Calculated properties

PET-OMat-S+D3(BJ) (machine-learned potential) run on BrCl3Li4 in C2/m, -2.4% equibiaxial strain in (010) finished: energy relative to the unstrained cell = 4.811 meV/atom, mean in-plane stress, positive in tension = -2.004 GPa